First-principles data

According to HSE, SrNi₂P₂O₈ (R-3) has a highest Ni on-site moment magnitude within atom-centered spheres of 1.73 μB.

At the HSE level, MgCeRbCl₆ (P-31c) shows a highest Ce on-site moment magnitude within atom-centered spheres of 0.98 μB.